First-principles data

With HLE16, we obtain for Ra₂SrHf₂O₇ (I4/mmm) a mean high-frequency relative permittivity of 3.866, a long-wavelength index of refraction (isotropic average) of 1.966 and a ne − no of -0.009. With DFT (LDA), we obtain for AgBC₄N₄ (silver tetracyanoborate) (P4̄3m) (+2.25% strain applied along the [111] axis) a mean high-frequency relative permittivity of 2.526, a long-wavelength index of refraction (isotropic average) of 1.589 and a ne − no of 0.021.